DFT results

free-standing (101) slab of polar orthorhombic (Pca21) HfO$_2$ with 4 cation layers, polar axis c, with 1 × (OH⁻ added on the positive face and H⁺ added on the negative face) per 36 Å² cell by r2SCAN+rVV10 (remark: not checked against measurements) => mean bond length in cation layer 1 (counted from the polarization's positive face) 2.070 Å, mean bond length in cation layer 2 (counted from the polarization's positive face) 2.157 Å, mean bond length in cation layer 3 (counted from the polarization's positive face) 2.137 Å, mean bond length in cation layer 4 (counted from the polarization's positive face) 2.068 Å
a free-standing (111) film of 4 cation layers cut from non-polar orthorhombic (Pbcn) Hf0.5Zr0.5O2, indexed on a 4.9 × 5.7 × 5.2 Å cell, Hf and Zr in alternate planes, bare by r2SCAN+rVV10 (remark: not checked against measurements; it may have no barrier to the lower form; only metastable) => mean bond length in cation layer 1 (counted from the face with the higher vacuum level) 2.053 Å, mean bond length in cation layer 2 (counted from the face with the higher vacuum level) 2.086 Å, mean bond length in cation layer 3 (counted from the face with the higher vacuum level) 2.087 Å, mean bond length in cation layer 4 (counted from the face with the higher vacuum level) 2.058 Å
freestanding (112)-oriented tetragonal ZrO$_2$ (P42/nmc) thin film with a thickness of 8 cation layers, indexed on a 3.6 × 3.6 × 5.2 Å cell, with 1 × (3 O replaced by 2 N) on each face per 37 Å² cell by r2SCAN+rVV10 (remark: not checked against measurements; it may have no barrier to the lower form; only metastable) => mean bond length in cation layer 1 (counted from the face with the higher vacuum level) 2.074 Å, mean bond length in cation layer 2 (counted from the face with the higher vacuum level) 2.163 Å, mean bond length in cation layer 3 (counted from the face with the higher vacuum level) 2.185 Å, mean bond length in cation layer 4 (counted from the face with the higher vacuum level) 2.131 Å, mean bond length in cation layer 5 (counted from the face with the higher vacuum level) 2.160 Å, mean bond length in cation layer 6 (counted from the face with the higher vacuum level) 2.145 Å
free-standing (11$\bar{2}$0)-cut membrane of corundum-structured Al$_2$O$_3$ (R$\bar{3}$c) comprising 6 cationic layers, indexed on a 4.8 × 4.8 × 13.0 Å cell, with 2 H2O taken up on each face per 36 Å² cell by r2SCAN+rVV10 (remark: not checked against measurements) => mean bond length in cation layer 1 (counted from the surface, mean of both faces) 1.874 Å, mean bond length in cation layer 2 (counted from the surface, mean of both faces) 1.896 Å, mean bond length in cation layer 3 (counted from the surface, mean of both faces) 1.899 Å
a free-standing (11-20) film of 8 cation layers cut from wurtzite (P63mc) AlN, bare by r2SCAN+rVV10 (remark: not checked against measurements) => mean bond length in cation layer 1 (counted from the surface, mean of both faces) 1.807 Å, mean bond length in cation layer 2 (counted from the surface, mean of both faces) 1.883 Å, mean bond length in cation layer 3 (counted from the surface, mean of both faces) 1.893 Å, mean bond length in cation layer 4 (counted from the surface, mean of both faces) 1.887 Å
4-cation-layer free-standing (001) slab of α-PbO$_2$-structured SnO$_2$ (Pbcn), indexed on a 4.7 × 5.7 × 5.2 Å cell, bare by r2SCAN+rVV10 (remark: not checked against measurements; it may have no barrier to the lower form; only metastable) => mean bond length in cation layer 1 (counted from the face with the higher vacuum level) 2.044 Å, mean bond length in cation layer 2 (counted from the face with the higher vacuum level) 2.057 Å, mean bond length in cation layer 3 (counted from the face with the higher vacuum level) 2.063 Å, mean bond length in cation layer 4 (counted from the face with the higher vacuum level) 2.041 Å
unsupported 6-cation-layer slab model of the rutile (P42/mnm) TiO$_2$ (110) surface, 2×1 cell, bare by r2SCAN+rVV10 (remark: not checked against measurements) => mean bond length in cation layer 1 (counted from the surface, mean of both faces) 1.916 Å, mean bond length in cation layer 2 (counted from the surface, mean of both faces) 1.941 Å, mean bond length in cation layer 3 (counted from the surface, mean of both faces) 1.947 Å
β-Ga$_2$O$_3$ film (C2/m phase, (010) orientation, free-standing, 3 cation layers), indexed on a 12.2 × 3.0 × 5.8 Å cell, bare by r2SCAN+rVV10 (remark: not checked against measurements; the film left that phase as it relaxed, and what it became depends on the search) => mean bond length in cation layer 1 (counted from the surface, mean of both faces) 1.867 Å, mean bond length in cation layer 2 (counted from the surface, mean of both faces) 1.912 Å